Simulation summary

When orthorhombic potassium niobium sulfide (K3NbS4) in Pnma, #62 is calculated with r2SCAN+rVV10, the total magnetic moment per atom is 0.00 Bohr magnetons per atom.